PBEsol on HSE06 geometries run on h-BN (P63/mmc), C on B's site next to a vacancy of B, at the measured lattice, charge 0, spin 1, about Cs symmetry, nucleus: B with 3 N at 1.40 to 1.45 Å, 1.4 Å from the atom with the most spin (remark: not fully relaxed) finished: isotropic component of the boron-11 hyperfine interaction = -2.92 MHz, b(¹¹B) (A∥ = a + 2b) = 3.18 MHz, C_Q(¹¹B) = 3.23 MHz, spin density integrated over the atom's Voronoi cell = 0.010 electrons